DFT results

[PET-OMat-S+D3(BJ) (machine-learned potential)] trigonal WTi₂S₂Se₄ (space group P3m1), -2% (0001) biaxial strain: strain energy = 10.69 meV/atom, mean in-plane stress σ∥ (positive = tensile) = -4.263 GPa
[MACE-MPA-0 (machine-learned potential)] tetragonal V₂MoAl intermetallic (space group P4₂/mmc), under uniaxial strain of -1.5% in the [110] direction, other dimensions fixed: strain energy = 2.562 meV/atom, uniaxial stress (tension positive) = -3.846 GPa
[MACE-MPA-0 (machine-learned potential)] RhSn2 (space group I4/mcm), +2% biaxial strain in the (001) plane, other dimensions held: strain energy = 13.00 meV/atom, mean in-plane stress σ∥ (positive = tensile) = 4.862 GPa
[MACE-MPA-0 (machine-learned potential)] CaSnTeO6 (space group P312), +2% uniaxial strain along [1-100]: strain energy = 2.865 meV/atom, uniaxial stress (tension positive) = 3.290 GPa
[SevenNet-0 (machine-learned potential)] Heusler TiCo₂Al, under uniaxial strain of +3% in the [001] direction, other dimensions fixed: strain energy = 6.296 meV/atom, uniaxial stress (tension positive) = 5.260 GPa
[MACE-MPA-0 (machine-learned potential)] BaZnO2 (space group P3121), -1% uniaxial strain along [0001]: strain energy = 0.431 meV/atom, uniaxial stress (tension positive) = -0.787 GPa
[r2SCAN meta-GGA] KClF6 (space group R-3m), +0.8% biaxial strain in the (11-20) plane: strain energy = -0.185 meV/atom, mean in-plane stress σ∥ (positive = tensile) = 0.336 GPa
[rev-vdW-DF2] γ-GaSe (space group R3m), uniaxial strain ∥ [1-100]: +2.4%: strain energy = 3.359 meV/atom, uniaxial stress (tension positive) = 1.881 GPa
[r2SCAN meta-GGA] orthorhombic Cr₄Fe₂AlGa intermetallic (space group Pmmn), -1% (010) biaxial strain (remark: doubtful): strain energy = 3.586 meV/atom
[rigid-ion Morse (force field)] orthorhombic Ca₂SnO₄ (calcium tin oxide) (space group Pbam), +1.5% (010) biaxial strain: strain energy = 3.918 meV/atom, mean in-plane stress σ∥ (positive = tensile) = 3.137 GPa
[DFT-LDA] tetragonal BaCu₂O₂ (barium copper oxide) (space group I4₁/amd), +3% (110) biaxial strain: strain energy = 10.63 meV/atom, mean in-plane stress σ∥ (positive = tensile) = 3.605 GPa
[PET-MAD-S 1.6 (machine-learned potential)] orthorhombic WGeO₄ (space group Pnna), -1% (001) biaxial strain: strain energy = 1.411 meV/atom, mean in-plane stress σ∥ (positive = tensile) = -1.751 GPa